Formula  Space group  System  Method  Remark  Result
Ba3Pt2AuAs3  R32  -  DFT-LDA  -  density of states within about 0.4 eV of the Fermi energy 0.469 states/eV per atom
CdGe4Te5  I4/mmm, #139  -  r2SCAN meta-GGA  without LO-TO splitting  ω_max(Γ) 138 cm^-1
SrCaO2  P4/mmm  -  r2SCAN+SOC  -  cell volume per atom 15.7 Å³/atom
ZnHg2Cu3  P-3m1  -  r2SCAN meta-GGA  -  cell volume per atom 15.0 Å³/atom
ScIr2Ga2  I4/mmm, #139  -  MACE-MPA-0 (machine-learned potential)  without LO-TO splitting  ω_max(Γ) 284 cm^-1
Cs2Cd2SSe2  C2/m, #12  -  optB86b-vdW  doubtful: it includes the strain energy of another functional's geometry  formation energy per atom -0.97 eV atom⁻¹
PbCd5S6  R3  -  DFT (PBEsol)  -  ε_∞ (isotropic average) 6.445; static refractive index n(0) averaged over directions 2.539
CdZnSi2Sb4  I-4, #82  -  DFT (PBEsol)  -  Θ_D (elastic) 249.2 K
NbVAu2  P4/mmm, #123  -1.5% (110) biaxial strain  r2SCAN meta-GGA  -  cell volume per atom 16.1 Å³/atom
SnGeSi4  P3m1, #156  uniaxially strained by +1.6% along [0001]  r2SCAN meta-GGA  -  density of states within about 0.4 eV of the Fermi energy 0.080 states/eV per atom; E_strained − E_unstrained 2.928 meV/atom; uniaxial stress (tension positive) 2.535 GPa
CaPd2PAs  I4mm, #107  -  HSE06 hybrid DFT  doubtful: it includes the strain energy of another functional's geometry  formation energy per atom -0.92 eV atom⁻¹
Y3TaS7  Cmcm, #63  -  r2SCAN meta-GGA  doubtful  average electron effective mass 0.43 mₑ
ordered AlP0.6Sb0.4  R3m, #160  -  DFT (PBEsol)  doubtful: differences from other cells or methods may come from unequal k-meshes, smearings or other settings; without LO-TO splitting  ω_max(Γ) 431 cm^-1
Ga4P2AsSb  P-42m, #111  -  GFN1-xTB (tight binding)  -  cell volume per atom 24.3 Å³/atom
ordered ZnSe0.75Te0.25  I-42m, #121  -  HSE06 hybrid DFT  -  calculated band-gap energy 2.24 eV
LaYAg2  P4/mmm, #123  -  r2SCAN+SOC  -  cell volume per atom 25.7 Å³/atom
SrPt2GeAl  I-4m2  -  DFT (PBEsol)  -  density of states within about 0.2 eV of the Fermi energy 0.467 states/eV per atom; G_Hill 30.21 GPa; Hill-averaged Young's modulus 82.76 GPa; elastic stiffness constant C11 142.2 GPa; elastic stiffness constant C12 78.72 GPa; elastic stiffness constant C13 92.48 GPa
SnPb5Si2  I-4, #82  -  PET-OMAD-S (machine-learned potential)  -  formation energy per atom 0.33 eV atom⁻¹
Fe2Pd4CuPt  Cmmm, #65  -  optB86b-vdW  -  density of states within about 0.4 eV of the Fermi energy 0.830 states/eV per atom; spin polarisation near the Fermi level -41.27 %; largest atomic spin magnetic moment 3.180 Bohr magnetons
YTeH  P63/mmc, #194  -  optPBE-vdW  -  average electron effective mass 0.39 mₑ
HfGe2TiO8  Imm2, #44  -  SevenNet-0 (machine-learned potential)  -  cell volume per atom 10.8 Å³/atom
Ba2CaCl6  P-62m, #189  -  DFT-LDA  -  ε_∞ (isotropic average) 3.481; static refractive index n(0) averaged over directions 1.866; double refraction (n_e − n_o) -0.032
Ag2Rh5  I4/mmm, #139  +3% [001] uniaxial strain, lateral dimensions fixed  PET-OMat-S (machine-learned potential)  -  E_strained − E_unstrained 8.955 meV/atom; uniaxial stress (tension positive) 6.085 GPa
PdCuZnAl  F-43m, #216  -  r2SCAN+rVV10  -  density of states within about 0.2 eV of the Fermi energy 0.258 states/eV per atom; average electron speed at the Fermi level 12.25 10⁵ m/s